First-principles data

Formula	Symmetry	System	Method	Remark	Quadrupole coupling eQVzz/h of ¹¹⁵In [MHz]
bixbyite indium oxide	Ia-3, cubic	Al_In-Zn_In associate, charge 0, spin 1/2, on the In site with 6 O at a mean 2.18 Å and the In site with 6 O at a mean 2.19 Å, about C1 symmetry, nucleus: In with 6 O at 2.13 to 2.27 Å, 4.89 Å from the atom with the most spin	DD-PBE0 on HSE06 geometries	a lower, rearranged state exists; the sign means little, as η is near 1	-96.5